Calculations on thermal ALD of Ru on Ru(0001) using Ru(acac)2(CO)2 and H2 (doses: 10 Pa for 2 s then 100 Pa for 10 s, with 5 s purges, acac: acetylacetonate) with a mean-field microkinetic model on r²SCAN+rVV10//rev-vdW-DF2 (worse than guessing on published processes) (remark: this model missed its lab check; the model has no sink for the precursor's carbon, so any that stays limits growth) yield a lowest temperature of the ALD window (scanned from 50 to 400 °C) of 300 °C.